DFT (LDA) predicts that LiMgGa$_{2}$ (space group P4/mmm, no. 123) has a ρ of 4.44 g/cc and a Fermi-level density of states of 0.29 per eV per atom. r2SCAN+rVV10 gives CaSn3GeTe5 (space group Cm) a ρ of 5.93 g/cc, a decomposition energy (negative if stable) of 45 meV per atom and an E$_{coh}$ per atom of 3.44 eV atom⁻¹. DFT (r2SCAN) gives CaPt$_{2}$As$_{2}$ (space group P4/nmm, no. 129) a ρ of 10.00 g/cc, a decomposition energy (negative if stable) of 129 meV per atom, an E$_{coh}$ per atom of 4.62 eV atom⁻¹ and a Fermi-level density of states of 0.52 per eV per atom. r2SCAN+rVV10 predicts that CsRbBr$_{4}$Cl$_{2}$ (space group Pmn2$_{1}$, no. 31) (treated as non-magnetic) has a ρ of 3.65 g/cc and an E$_{coh}$ per atom of 2.45 eV atom⁻¹. DFT (r2SCAN) gives dolomite-type SrSn(BO3)2 (space group R-3) a ρ of 4.51 g/cc, a decomposition energy (negative if stable) of -17 meV per atom and an E$_{coh}$ per atom of 6.07 eV atom⁻¹. r2SCAN+rVV10 predicts that Li$_{2}$AgB$_{2}$ (space group R$\bar{3}$m, no. 166) has a ρ of 4.11 g/cc, a decomposition energy (negative if stable) of 55 meV per atom, an E$_{coh}$ per atom of 3.95 eV atom⁻¹ and a Fermi-level density of states of 0.18 per eV per atom. DFT (r2SCAN) gives FeSi-type OsSi (space group P213) a ρ of 13.46 g/cc, a decomposition energy (negative if stable) of -2 meV per atom and an E$_{coh}$ per atom of 6.77 eV atom⁻¹. When it is measured, the density is 13.71 g/cm³ (FeSi type). DFT (r2SCAN) predicts that Ba$_{2}$Ge (space group Pnma, no. 62) has a ρ of 4.92 g/cc, a decomposition energy (negative if stable) of -67 meV per atom and an E$_{coh}$ per atom of 3.29 eV atom⁻¹. r2SCAN+rVV10 predicts that In2SeS (space group C2) has a ρ of 5.89 g/cc, a decomposition energy (negative if stable) of 26 meV per atom and an E$_{coh}$ per atom of 3.42 eV atom⁻¹. DFT (r2SCAN) predicts that PdInO$_{2}$ (space group R$\bar{3}$m, no. 166) has a ρ of 7.52 g/cc, an E$_{coh}$ per atom of 4.20 eV atom⁻¹ and a Fermi-level density of states of 0.136 per eV per atom. r2SCAN+rVV10 gives Zn2SeCl2 (space group P-4m2) a ρ of 4.04 g/cc, a decomposition energy (negative if stable) of 17 meV per atom and an E$_{coh}$ per atom of 2.91 eV atom⁻¹. DFT (r2SCAN) predicts that NaZn2ScS4 (space group P-3m1) has a ρ of 3.41 g/cc, a decomposition energy (negative if stable) of 20 meV per atom and an E$_{coh}$ per atom of 3.96 eV atom⁻¹.